GaAlNP in P3m1, (11-20) surface, 6.9 Å film; DFT (PBEsol); ionisation energy 5.27 eV
Ba<sub>3</sub>CaH<sub>8</sub> (barium calcium hydride) in Pm-3m, no. 221, neutral calcium-on-barium antisite defect (Ca<sub>Ba</sub>), supercell of 48 atoms; DFT (PBE); avg. 1NN radial relaxation around the defect (+ outward, − inward) -0.198 Å; maximum displacement of a host atom from its unrelaxed position 0.201 Å
TiSiC<sub>2</sub> in P6<sub>3</sub>mc, no. 186, substitutional antimony impurity at the titanium site (Sb<sub>Ti</sub>), 25% Sb substitution; DFT (PBEsol) (remark: doubtful); total spin magnetic moment of the cell 0.451 μ_B; largest single-site spin moment (m<sub>max</sub>) 0.097 μ_B
Cu<sub>3</sub>AgO<sub>2</sub> (copper silver oxide) in R-3m, no. 166; DFT (PBEsol); incompressibility 88 GPa